Simulation summary

At the r²SCAN level, hydrogen interstitial in low-density a-InGaZnO$_4$ with a density of 4.75 g cm⁻³ (168-atom sample no. 1, Fermi level at the conduction band minimum, against ½H2) (remark: a learned potential made the glass; the activation energy is too high, to judge by measurements) shows an E$_f$ + E$_m$ (lowest formation energy, long-range migration barrier), q = +1 of 0.31 eV.